low-density amorphous structure of InGaZnO$_4$ at 4.75 grams per cubic centimetre, O atom (bonded to 4 Zn; 3.68 Å from the defect) at an O vacancy holding two H (charge 0; as two H on metals; the missing O was bonded to 1 In and 3 Zn; nearest metals Zn at 1.8 Å, In at 1.9 Å, Zn at 2.0 Å, Zn at 3.2 Å and Zn at 3.2 Å) / HSE06 on r2SCAN geometries (remark: such values missed their lab check; a learned potential made the glass; includes a lasting rearrangement of the glass) / quadrupole coupling C_Q of ¹⁷O: -2.61 MHz
vacancy on the Ga site near the interface of Si$_3$N$_4$ on both polar surfaces of Al$_{0.25}$Ga$_{0.75}$N, at 0.7 Å into Al$_{0.25}$Ga$_{0.75}$N off interface 1, the Al$_{0.25}$Ga$_{0.75}$N (0001) metal-polar face bordering Si$_3$N$_4$, with bonds to 4 N / r²SCAN (remark: one site in one model; the same calculation in HSE06 missed its lab check) / transition level above valence band of Al0.25Ga0.75N (-1/-2): 1.77 eV / transition level above valence band of Al0.25Ga0.75N (-2/-3): 2.32 eV
N-doped ZnSe (F-43m, 6.25% of Se sites substituted, 1.4×10²¹ cm⁻³), non-SOC calculation, ordered array of neutral impurities, host at its undoped r2SCAN lattice constants / r²SCAN (remark: the same calculation in HSE06 missed its lab check) / theoretical change in the band gap on doping (between the host-like band edges): -0.248 eV
gas-phase dissociation La(allyl)3⁻ → La(allyl)2 + allyl⁻ / ωB97M-V//ωB97X-D3(BJ) (remark: not checked against measurements) / dissociation energy at 0 K: 2.89 eV
gallium(III) nitride, calcium–phosphorus defect pair (Ca$_{\mathrm{Ga}}$–P$_{\mathrm{N}}$), net spin moment: 1 μB for charge +2, 0 μB for charge +1, metastable defect configuration for charge +1 / DD-r2SCAN (remark: it has rearranged away from the named sites; one charge is never the lowest (negative U); such values missed their lab check) / relaxation energy (charge +2, from the geometry of charge +1): 0.72 eV / Huang Rhys factor (charge +2, from the geometry of charge +1): 24 / effective phonon energy (charge +2, along the +2/+1 configuration coordinate): 26 meV / relaxation energy (charge +1, from the geometry of charge +2): 0.79 eV / Huang Rhys factor (charge +1, from the geometry of charge +2): 26 / effective phonon energy (charge +1, along the +2/+1 configuration coordinate): 27 meV
regular Al-O bond adjacent to the Al$_2$O$_3$/4H-SiC(0001) interface, 1.3 Å into the amorphous Al2O3 from interface 1, the Si face, (0001), of 4H-SiC against Al2O3, total charge 0, reaction: Al-O + H2O → Al-OH + H-O / r2SCAN+rVV10 (remark: one path at one site in one model; an end point may not be fully relaxed; not checked against measurements) / energy of the initial state relative to the neutral site alone and H2O in the gas: -0.65 eV / energy of the final state relative to the neutral site alone and H2O in the gas: 0.35 eV
amorphous indium gallium zinc oxide with an atomic ratio of In:Ga:Zn = 4:1:1, nearest metal to an H on metal at an O vacancy holding two H (charge +2) / LAK on r2SCAN geometries (remark: such values missed their lab check, which had only other elements; a learned potential made the glass; some sites aren't minima in HSE06; some sites include a lasting rearrangement of the glass) / size of the quadrupole coupling C_Q of ¹¹⁵In (mean over 6 sites where that is In): 177 MHz / size of the quadrupole coupling C_Q of ¹¹⁵In (lowest of 6 sites where that is In): 102 MHz / size of the quadrupole coupling C_Q of ¹¹⁵In (highest of 6 sites where that is In): 281 MHz / scatter (1σ) of the size of the quadrupole coupling C_Q of ¹¹⁵In (over 6 sites where that is In): 86 MHz / size of the quadrupole coupling C_Q of ¹¹⁵In (mean over the 3 sites where it's bonded to 4 O and 1 H): 249 MHz / size of the quadrupole coupling C_Q of ¹¹⁵In (mean over the 3 sites where it's bonded to 5 O and 1 H): 105 MHz
amorphous HfO2, reaction Hf-O + H2S → Hf-SH + H-O of one molecule with one Hf-O bond, at one 2.08 Å bond picked for a low transition state and for a low product, with the attacked Hf bonded to 6 O, and the leaving O to 3 Hf at angles of 106° and 147° to the bond, before the molecule comes / r2SCAN+rVV10 (remark: a learned potential made the glass) / Bader charge of the attacked Hf: 2.65 e / Bader charge of the leaving O: -1.31 e
alpha-aluminium oxide, substitutional nickel impurity at the aluminum site (Ni$_{\mathrm{Al}}$), spin magnetic moments of 2 and 1 μB in charge states -1 and -2, respectively / HSE (remark: such values missed their lab check) / relaxation energy (charge -1, from the geometry of charge -2): 1.54 eV / Huang Rhys factor (charge -1, from the geometry of charge -2): 30 / effective phonon energy (charge -1, along the -1/-2 configuration coordinate): 44 meV / relaxation energy (charge -2, from the geometry of charge -1): 1.43 eV / Huang Rhys factor (charge -2, from the geometry of charge -1): 32 / effective phonon energy (charge -2, along the -1/-2 configuration coordinate): 37 meV
vacant N site near the boundary between Si$_3$N$_4$ and GaN(1$\bar{1}$00), in the GaN, 0.5 Å away from interface 2, site bonded to 3 gallium and 1 silicon atoms / HSE (remark: one site in one model) / net spin moment (charge state -2): 1 μB / shortest distance across the vacancy, Si-Ga (charge state -2): 2.40 Å / largest Hirshfeld spin of one atom, on Ga (charge state -2): 0.30 μB
amorphous indium gallium zinc oxide with an atomic ratio of In:Ga:Zn = 1:3:6, hydroxyl's O at interstitial H (charge +1) / LAK with a full core hole on r2SCAN geometries (remark: such values missed their lab check; a learned potential made the glass; some sites aren't minima in HSE06; some sites include a lasting rearrangement of the glass) / shift of the onset of the O K-edge absorption (relative to the same atom without the defect, mean over the 3 sites where it's bonded to 1 In and 1 Zn): 1.87 eV / shift of the onset of the O K-edge absorption (relative to the same atom without the defect, mean over the 6 sites where it's bonded to 1 In and 2 Zn): 1.73 eV / shift of the onset of the O K-edge absorption (relative to the same atom without the defect, mean over the 8 sites where it's bonded to 3 Zn): 2.00 eV / shift of the centroid of the O K-edge absorption (relative to the same atom without the defect, mean over 31 sites): 0.96 eV / shift of the centroid of the O K-edge absorption (relative to the same atom without the defect, lowest of 31 sites): 0.57 eV / shift of the centroid of the O K-edge absorption (relative to the same atom without the defect, highest of 31 sites): 1.43 eV
SiHCl$_2$ adsorbate on the NiSi(111) slab with mixed Ni–Si termination and a pre-existing adlayer of 2.6 PF$_3$ units per nm², in-plane cell area 1.16 nm² / RPBE//rev-vdW-DF2 (remark: the same calculation in rev-vdW-DF2 missed its lab check on clean surfaces) / formation energy (against HCl(g), SiH4(g) and H2(g)): -1.27 eV / change in adsorption energy from the clean surface (positive if weaker): 0.63 eV
amorphous oxide of In and Ga in the atomic ratio 1:1, O atom (bonded to 1 In and 2 Ga; 2.62 Å from the defect) at an O vacancy (charge +2; the missing O was bonded to 1 In and 3 Ga; nearest metals Ga at 2.2 Å, Ga at 2.3 Å, Ga at 2.3 Å, In at 2.7 Å and Ga at 3.0 Å) / r²SCAN (remark: not checked against measurements; a learned potential made the glass; without the cell's charged background, about 0.2 eV higher per unit of positive charge; with the core hole its sign may differ) / initial-state O 1s binding-energy shift (relative to its element's mean in the defect-free film): 0.99 eV / initial-state O 1s binding-energy shift (relative to the same atom without the defect): 0.49 eV
α-cristobalite SiO2(101) with 4.9 single silanols per nm², band of the O-H stretch of weakly hydrogen-bonded OH bonded to Si (the lower in wavenumber of 2 such; 4 modes per cell), 1.6 nm² cell / HSE06-D3(BJ) (remark: not checked against measurements) / infrared intensity (per cell, field normal to the surface): 92 km/mol
the reaction CH3N(CH)CH2CH2N(CH3)CH3* → CH3N(CH3)CH2CH2NCH3* + CH* on Al-terminated Ni2Al3(10-11) / r2SCAN+rVV10//rev-vdW-DF2 (remark: not checked against measurements) / reaction energy (each species adsorbed separately): -1.99 eV
zinc(II) oxide, substitutional phosphorus impurity at the oxygen site (P$_{\mathrm{O}}$), spin magnetic moments of 0 and 1 μB in charge states +1 and 0, respectively / HISS + one-dimensional multiphonon theory with HSE06 coupling (remark: one charge is never the lowest (negative U); a lower electronic state was found; one vibration describes it poorly; other routes probably dominate; such values missed their lab check badly, and real capture can be far faster) / direct multiphonon capture cross-section at 300 K (electron capture at charge +1): 7.3e-22 cm²
orthorhombic dinickel silicide (Pnma), migration of the bromine interstitial, kick-out configuration with Br in place of Si at the energy minimum, transport along the fastest axis [001], HBr/H$_2$ atmosphere with 1 bar of each gas, hypothetical dilute solution with no compound forming / RPBE + harmonic transition-state theory on rescaled r2SCAN geometries and vibrations (remark: not checked against measurements; the whole cell distorts with the interstitial, so it may depend much on the cell's size; the small cell strains the interstitial, raising its energy; the small cell strains the saddle, raising its energy; the whole cell distorts at a saddle, so it may depend much on the cell's size; one saddle of the network is mostly a move of host atoms, with an assumed prefactor; an unconverged hop may be higher; a lower path may have been missed) / log10 of the permeability in atoms/(m s) (100 °C): -96.4 / log10 of the permeability in atoms/(m s) (400 °C): -45.9 / log10 of the permeability in atoms/(m s) (800 °C): -22.5
aluminum nitride, gallium–yttrium defect pair (Ga$_{\mathrm{Al}}$–Y$_{\mathrm{Al}}$), charge +1, spin 1/2, about C1 symmetry, nucleus: N with 2 Al at 1.91 to 1.95 Å, 1 Ga at 1.97 Å and 1 Y at 2.20 Å, with the most spin / HSE / principal ¹⁴N hyperfine value (smallest in size): -6.06 MHz / principal ¹⁴N hyperfine value (middle in size): -6.52 MHz / principal ¹⁴N hyperfine value (largest in size): 93.0 MHz / core-polarization part of the isotropic ¹⁴N hyperfine coupling: -33.2 MHz
zinc-blende ZnSe (F-43m), Li on Zn's site next to a vacancy of Se, in its lowest form at each charge / HSE (remark: not checked against measurements) / lowest principal value of the elastic dipole (positive if it expands the crystal) (charge +1, Fermi level at the valence band top): 5.4 eV / middle principal value of the elastic dipole (positive if it expands the crystal) (charge +1, Fermi level at the valence band top): 7.8 eV / highest principal value of the elastic dipole (positive if it expands the crystal) (charge +1, Fermi level at the valence band top): 7.8 eV
diffusion of the pair of substitutional Cu and a vacancy on Si sites in bulk tetragonal WSi2 / RPBE (remark: the same calculation in r2SCAN missed its lab check) / migration barrier: 0.55 eV
MoF6 adsorbed on Si-terminated tetragonal MoSi2(112) precovered with 6.5 CH3 per nm², 1.24 nm² cell / optB88-vdW//rev-vdW-DF2 (remark: the same calculation in rev-vdW-DF2 missed its lab check on clean surfaces; the surface itself rearranges; the layer rearranges into a higher form than its reference, and a lower one may exist; a ligand has nearly left the adsorbed molecule; the layer has a lower arrangement that the search missed; may include a further rebuilding of the surface) / change in adsorption energy from the clean surface (positive if weaker): 1.51 eV
reaction AlH3(N(CH3)3)* → AlH3* + N(CH3)3* on Al-terminated Al3Ta(110) precovered with 17.9 Ta per nm², in-plane cell area 1.4 nm² / RPBE//rev-vdW-DF2 (remark: a bond is so stretched that an adsorbate may be little more than its pieces; an adsorbed state may be short-lived; it may split as it lands; further bonds break past the saddle) / activation barrier from the adsorbed reactant: 0.91 eV
cubic tungsten (Im$\bar{3}$m), Nb randomly substituted for W, N$_{defects}$/N$_{sites}$ = 25.0/100 / LDA on PBEsol geometries / density of states at the Fermi level: 0.42 states/(eV atom)
Er-doped antipolar orthorhombic Pbca HfO$_2$ with 6.25% Er on the cation sites and 1.56% charge-compensating O vacancies on the O sites, epitaxially strained to the (111) plane of the polar phase at +2% biaxial strain, in its own lowest-energy orientation, single Hf$_{30}$Er$_2$O$_{63}$ SQS / HSE06 on r2SCAN+rVV10 geometries (remark: not checked against measurements; 4f levels left out) / highest filled level relative to the polar Pca21 film's (aligned at the anions): -0.09 eV / lowest empty level relative to the polar Pca21 film's (aligned at the anions): 0.45 eV